r²SCAN gives an As atom occupying a P lattice site (As_{P}) in paraelectric SnPS3 (1 out of 8) a mean distance from the doped site to its 4 nearest neighbours of 2.213 Å.

GGA-PBEsol predicts that the neutral Li vacancy (V_{Li}) in LiMnAsO5 (space group P-1, No. 2) (cell size N_atoms = 32) has a net spin moment of the cell of 1 μB and a largest spin moment on one atom of 2.485 μB.

HSE gives Ag substituting for Al in AlN (space group Fm-3m) (1 in 27) a substitution energy of 8.89 eV.

GGA-PBEsol predicts that a (11-20) slab of LiSnBr3 (space group R3c, No. 161) (10.8 Å thick film) has an electron affinity of 3.76 eV.

GGA-PBEsol gives Rh2CoAl (space group P3m1, No. 156) a density of states within about 0.2 eV of the Fermi level of 1.060 states/eV per atom, a mean Fermi velocity of 2.834 10⁵ m/s, a spin polarisation near the Fermi level of 6.93 %, a shear modulus (Hill average) of 116.9 GPa, a Young's modulus (Hill average) of 298.0 GPa and an elastic constant C11 of 397.5 GPa.

r²SCAN predicts that a Fe atom occupying a Co lattice site (Fe_{Co}) in CoHfF6 (space group Fm-3m, No. 225) (1 out of 4) has a lattice constant a of 8.048 Å, a mean distance from the doped site to its 6 nearest neighbours of 2.003 Å and a change in volume per atom of 0.757 %.

MGGAC predicts that a neutral Au interstitial (Au_{i}) in Ni6AuAg3In2 (space group P3m1, No. 156) (cell size N_atoms = 36) has a density of states within about 0.4 eV of the Fermi level of 0.866 states/eV per atom.

sX-LDA predicts that trirutile Ta2VO6 (remark: not the ground state) has a net moment of 0.33 μB/atom.

GGA-PBEsol predicts that the (0001) surface of Fe2CoNi2 (space group R-3m) (10.1 Å film) has a work function of 5.03 eV.

HSE06+D3(BJ) predicts that a freestanding sheet of HfZrTaS6 (space group Cm, No. 8) (2-layer) has a density of states within about 0.2 eV of the Fermi level of 0.216 states/eV per atom.

HSEsol predicts that a (110) slab of Sc2CuS (space group Cmcm, No. 63) (10.5 Å thick film) has a density of states within about 0.2 eV of the Fermi level of 0.483 states/eV per atom.

r²SCAN predicts that a (100) slab of Sr2NiO3Cl (space group P4/nmm, No. 129) (3.8 Å thick film) has a surface energy of 0.81 J/m2.

r²SCAN predicts that a Hf atom occupying a Ca lattice site (Hf_{Ca}) in CaY2InN (space group P4/mmm, No. 123) (16.7% Hf doping) has a lattice constant a of 4.813 Å, a lattice constant c of 4.791 Å, a mean distance from the doped site to its 2 nearest neighbours of 2.177 Å and a change in volume per atom of -1.698 %.

GGA-PBEsol gives a (10-10) slab of HfZrSn (space group P-62m, No. 189) (6.7 Å thick film) a surface energy of 2.00 J/m2.

OFR2 predicts that a (110) slab of Nb3Ni2 (space group I4/mmm, No. 139) (9.0 Å thick film) has a density of states within about 0.2 eV of the Fermi level of 1.158 states/eV per atom.

HSE gives the (100) surface of Ti3Au4Al (space group I4/mmm) (4.4 Å film) a calculated band gap of 0.00 eV.

r²SCAN+SOC predicts that a (010) slab of CaAgGe2 (space group P2_1/m, No. 11) (6.4 Å thick film) has a density of states within about 0.2 eV of the Fermi level of 0.290 states/eV per atom.

r²SCAN+rVV10 predicts that an As atom occupying a Te lattice site (As_{Te}) in Rb2ZnTe2 (space group Ibam, No. 72) (1 out of 12) (remark: doubtful: it includes the strain energy of another functional's geometry) has a substitution energy of 1.92 eV.

TM predicts that a Sn atom occupying a Ge lattice site (Sn_{Ge}) in HfRh6Ge3P (space group P-6m2, No. 187) (1 out of 9) has a density of states within about 0.4 eV of the Fermi level of 0.469 states/eV per atom.

r²SCAN+rVV10 gives a P atom occupying a Po lattice site (P_{Po}) in Pb2Bi2S3Po2 (space group P-3m1, No. 164) (1 out of 8) (remark: doubtful) a substitution energy of 1.25 eV.

HSE gives a (001) slab of Au3InSb2 (space group I4/mmm, No. 139) (8.6 Å thick film) (remark: doubtful: it includes the strain energy of another functional's geometry) a surface energy of 0.19 J/m2.

rev-vdW-DF2 gives a (100) slab of MgHg2S3 (space group Cmc2_1, No. 36) (18.4 Å thick film) (remark: doubtful: it includes the strain energy of another functional's geometry) a surface energy of 0.31 J/m2.

HSE gives a (110) slab of Sc2NbZn (space group P4/mmm, No. 123) (4.3 Å thick film) (remark: doubtful: it includes the strain energy of another functional's geometry) a surface energy of 1.29 J/m2.

optPBE-vdW gives neutral Ge on the Co site (Ge_{Co}) in TiMnCoGe (space group F-43m, No. 216) (cell size N_atoms = 32) (remark: doubtful) a net spin moment of the cell of 0.991 μB and a largest spin moment on one atom of 0.152 μB.